When the 193Ir Mössbauer parameters of orthorhombic Ir1 Mn5 Ti6 (Immm) is calculated with r2SCAN meta-GGA, the quadrupole splitting (Ir) is -0.09 mm/s.
When the 193Ir Mössbauer spectrum of Li2MgIr (P-43m) is calculated with r2SCAN meta-GGA, the quadrupole splitting (Ir) is 0.10 mm/s, the field gradient Vzz (Ir) is 0.64 ×10²¹ V/m² and the field gradient's asymmetry (Ir) is 0.00.
We ran r2SCAN meta-GGA on the 197Au Mössbauer parameters of monoclinic Ag1 Au2 Mg8 (C2/m) and found that its quadrupole splitting (Au) is 1.17 mm/s, its field gradient Vzz (Au) is 11.0 ×10²¹ V/m² and its field gradient's asymmetry (Au) is 0.15.
When the 193Ir Mössbauer parameters of monoclinic Co1 Ir1 Ni2 Rh1 (P2$_1$/m) is calculated with r2SCAN meta-GGA, the quadrupole splitting (Ir) is 0.74 mm/s, the field gradient Vzz (Ir) is 4.76 ×10²¹ V/m² and the field gradient's asymmetry (Ir) is 0.20.
We ran r2SCAN meta-GGA on the 197Au Mössbauer parameters of orthorhombic Ag2 Au1 La3 (Cmmm) and found that its quadrupole splitting (Au) is -0.59 mm/s, its field gradient Vzz (Au) is -5.35 ×10²¹ V/m² and its field gradient's asymmetry (Au) is 0.52.
We ran r2SCAN meta-GGA on the 193Ir Mössbauer parameters of monoclinic F5 Ir1 Rb1 (C2/c) and found that its quadrupole splitting (Ir) is -1.81 mm/s, its field gradient Vzz (Ir) is -11.5 ×10²¹ V/m² and its field gradient's asymmetry (Ir) is 0.30.
When the 193Ir Mössbauer parameters of tetragonal Ir1 Ni1 O4 (I4$_1$md) is calculated with r2SCAN meta-GGA, the quadrupole splitting (Ir) is -3.63 mm/s, the field gradient Vzz (Ir) is -22.9 ×10²¹ V/m² and the field gradient's asymmetry (Ir) is 0.40.
When the 197Au Mössbauer parameters of monoclinic Ag3 Au1 Sn6 (P2$_1$/c) is calculated with r2SCAN meta-GGA, the quadrupole splitting (Au) is 0.59 mm/s, the field gradient Vzz (Au) is 5.32 ×10²¹ V/m² and the field gradient's asymmetry (Au) is 0.55.
When the 197Au Mössbauer parameters of triclinic Au1 I6 Pa1 (P-1) is calculated with r²SCAN+rVV10, the quadrupole splitting (Au) is -3.52 mm/s, the field gradient Vzz (Au) is -32.9 ×10²¹ V/m² and the field gradient's asymmetry (Au) is 0.23.
When the 193Ir Mössbauer spectrum of Sr2IrTaO6 (C2/m) is calculated with r2SCAN meta-GGA, the quadrupole splitting (Ir) is -0.10 mm/s, the field gradient Vzz (Ir) is -0.67 ×10²¹ V/m² and the field gradient's asymmetry (Ir) is 0.10.
When the 197Au Mössbauer parameters of trigonal Au2 Mg3 P4 Zn2 (P-3m1) is calculated with r2SCAN meta-GGA, the quadrupole splitting (Au) is 5.22 mm/s, the field gradient Vzz (Au) is 49.2 ×10²¹ V/m² and the field gradient's asymmetry (Au) is 0.00.
We ran r²SCAN+rVV10 on the 197Au Mössbauer parameters of tetragonal Au1 Br6 Cs2 Pd1 (I4/mmm) and found that its quadrupole splitting (Au) is 0.36 mm/s, its field gradient Vzz (Au) is 3.35 ×10²¹ V/m² and its field gradient's asymmetry (Au) is 0.00.
When the 197Au Mössbauer parameters of monoclinic Au1 Cu2 Rb1 S2 (C2/m) is calculated with r²SCAN+rVV10, the quadrupole splitting (Au) is -4.70 mm/s, the field gradient Vzz (Au) is -44.2 ×10²¹ V/m² and the field gradient's asymmetry (Au) is 0.07.
When the 197Au Mössbauer spectrum of ZrPd6Au (P4/mmm) is calculated with r2SCAN meta-GGA, the quadrupole splitting (Au) is 0.17 mm/s, the field gradient Vzz (Au) is 1.62 ×10²¹ V/m² and the field gradient's asymmetry (Au) is 0.00.
We ran r2SCAN meta-GGA on the 193Ir Mössbauer parameters of triclinic Ir2 Mo2 Ni5 (P-1) and found that its quadrupole splitting (Ir) is -0.97 mm/s, its field gradient Vzz (Ir) is -5.81 ×10²¹ V/m² and its field gradient's asymmetry (Ir) is 0.73.
We ran r2SCAN meta-GGA on the 197Au Mössbauer parameters of cubic As2 Au1 (Pa-3) and found that its quadrupole splitting (Au) is -0.02 mm/s.